Simulation summary

formula & symmetry & functional & result \\
\hline
trigonal ruthenium aluminum oxide Ru₃₄AlO₂ & P-3m1 & r²SCAN & V/N 13.1 Å3/atom \\
ThFe2SnC & Cmcm & r²SCAN & ΔEf -0.18 eV/atom \\